DFT results

At the r2SCAN+rVV10 level, Rb₃Sc₂TiSe₆ in C2/m, no. 12 shows a conduction-band effective mass of 1.30 mₑ.
According to r2SCAN+rVV10, Rb2Ge2S5 in C2/c has a C11 of 29.5 GPa, a C12 of 12.8 GPa, a C13 of 12.2 GPa, a C22 of 27.1 GPa, a C23 of 11.1 GPa and a C33 of 29.1 GPa.
At the DFT-r2SCAN level, La4Rh2Au5 in P2/m shows a ΔE_f of -0.83 eV per atom.
At the r2SCAN+U level, CsMnPO₃F₃ in C222₁, no. 20 shows an average Cs Bader charge of 0.93 e, an average Mn Bader charge of 2.01 e, an average P Bader charge of 3.90 e, an average O Bader charge of -1.51 e and an average F Bader charge of -0.77 e.
At the DFT-r2SCAN level, Sr₂Pt₄Ge₃Si in P-4m2, no. 115 shows a ΔE_f of -0.87 eV per atom.
At the DFT-r2SCAN level, FeCo3 in P2/m shows a C46 of -32.9 GPa.
According to r2SCAN+U, K₃NpBr₆ in P2₁/c, no. 14 has a magnetisation μ_0M of 0.12 T.
At the r2SCAN+U level, LiCrSnF₆ in P312, no. 149 shows a n(F 2p) per atom summed over filled states of 5.6 and a F 2p-band center vs. VBM (occupied states) of -4.42 eV.
According to DFT-r2SCAN, RhCu5Al6 in Cmmm has an electric field gradient V_zz at Rh of -1.83 ×10²¹ V/m² and a η_Q(Rh) of 0.29.
According to DFT-r2SCAN, NiRu2Ir3 in P21/m has an average Bader volume of Ni of 10.0 Å³, an average Bader volume of Ru of 12.8 Å³ and an average Bader volume of Ir of 15.0 Å³.
At the r2SCAN+U level, Sr₂NiRhO₆ in Fm-3m, no. 225 shows a conduction-band effective mass of 4.10 mₑ.
According to DFT-r2SCAN, Ca₂InGa₂ in Cmmm, no. 65 has a shear modulus of 27.7 GPa, a Young's modulus of 68.0 GPa, a Poisson coefficient of 0.23, a ρ of 4.56 g/cm^3, a bulk modulus −V(∂P/∂V) of 38.5 GPa and a universal anisotropy index A^U of 2.4.
According to r2SCAN shifted to the HSE06 gap+SOC, Ag₂PbCdCl₆ in R-3, no. 148 has a refractive index n (λ → ∞) of 1.97, an ε_inf of 3.87, a refractive index n (λ = 589 nm) of 2.03, an optical anisotropy Δn in the long-wavelength limit of 0.024, an optical anisotropy Δn (589 nm) of 0.028 and an Abbe value of 21.
According to DFT-r2SCAN, HfNbMn in I4mm, no. 107 has a plasma frequency ω_p of 4.96 eV, an rms band velocity at the Fermi level of 4.23 ×10⁵ m/s, a ρλ of 9.18 ×10⁻¹⁶ Ω m², a minimum plasma energy ħω_p of 3.81 eV, a largest principal plasma frequency of 5.45 eV and a ρλ product along the best axis of 7.53 ×10⁻¹⁶ Ω m².
According to DFT-r2SCAN, Zr6Pt2C in P21/c has an atomic volume of 20.0 Å^3/atom.
According to r2SCAN+U+rVV10, CsCuVCl6 in C2 has a ΔE_f of -1.42 eV per atom.